At the r²SCAN level, the SiGe(110)–HfGe interface shows an interface energy of 1.19 J/m2.